Computed values

| Formula | Symmetry | System | Functional | Remark | Result |
|---|---|---|---|---|---|
| tetragonal LaCuAl2Ga | I4mm | biaxially strained by +3% in the (001) plane, cell otherwise fixed | PBEsol | - | computed band gap 0.00 eV |
| hexagonal Lu4SnN2S | P-6m2 | - | HSEsol | - | computed band gap 0.00 eV |
| hexagonal VMoS2Se2 | P-6m2 | - | HSE06 | - | magnetization M 0.17 Bohr magnetons per atom |
| tetragonal Fe3N2 | I4/mmm | - | WC | not the ground state | magnetization M 0.00 Bohr magnetons per atom |
| hexagonal tantalum(IV) carbide | P-62m | - | HSE12 | - | mean density of states in a window of roughly ±0.4 eV centred on EF 0.287 states/eV per atom |
| trigonal NaLiTiF6 | P312 | - | r2SCAN+D3(BJ)-ATM | - | volume per atom 11.2 A^3/atom |
| rhombohedral ordered TlO3Br0.5Cl0.5 | R3m | - | MACE-MPA-0 (machine-learned potential) | doubtful: it relaxed to a cell whose proportions differ from the given one's by over 8% | elastic modulus C44 6.25 GPa; ω_max(Γ) of the simulation cell 876.2 cm-1; Poisson's ratio (Voigt–Reuss–Hill average) 0.322; longitudinal sound velocity vl (polycrystalline) 2.304 km/s; transverse wave speed cT in a polycrystalline solid 1.181 km/s; elastic Debye temperature θD 145.0 K |
| orthorhombic Y2ZrScP2 | Immm | - | r2SCAN | - | mean density of states in a window of roughly ±0.2 eV centred on EF 1.054 states/eV per atom |